| compound | system | functional | remark | base-10 logarithm of the product desorption rate constant in s⁻¹ at 250 °C | log10 of the reaction probability per impingement at T = 250 °C |
|---|---|---|---|---|---|
| model SiOCH (amorphous SiO₂, methylated, Si-CH₃: 2.8/nm², OH: 1.4/nm²) after the step MoOCl₄ + O-H* → O-MoOCl₃* + HCl | reaction MoOCl3* + H2 → MoHOCl2* + HCl, 1.45 nm² surface unit cell, gas-phase pressure of 10 Pa | transition-state theory on r2SCAN+rVV10 | not checked against measurements; one patch of a glass that a learned potential made; the reference surface relaxed to a lower form; the slab may have a lower form | 12.8 | -13.9 |